{"formula": "MgCd3In2Bi2", "sg": "Fmmm", "xc": "optB88-vdW", "remark": "doubtful: it includes the strain energy of another functional's geometry", "ΔH_mix relative to Mg2InBi (P4/mmm) and Cd2InBi (P4/mmm) [meV atom⁻¹]": -12.23}